Compound, Space group, Case, Functional, Remark, Result, expt.
Dion–Jacobson layered perovskite CsBa2Nb3O10, -, "neutral V_{Ba} center, 32-atom cell, μi = μi(pure element)", hybrid DFT (HSE06), doubtful: it includes the strain energy of another functional's geometry, formation energy 10.15 eV, -
hematite (iron(III) oxide), -, -, AM05, -, density of states within about 0.2 eV of the Fermi level 1.273 states/eV per atom; spin polarisation near the Fermi level -17.59 %; largest spin moment on one atom 3.255 μB, "ordered moment 5 μB (α, corundum, for Fe, approximate, neutron diffraction)"
Al3GaSb3As, R3m, "neutral Al-on-As antisite, 32-atom cell", DFT (r2SCAN), "doubtful: the moment doesn't fit the electron count, so bands are partly filled on this k-mesh", net spin moment of the cell 0.888 μB; largest spin moment on one atom 0.066 μB, -
τ-manganese aluminum, -, "Ga_{Al} center, substituted fraction x = 1/16", PET-OMat-S (machine-learned potential), -, substitution energy 0.29 eV, -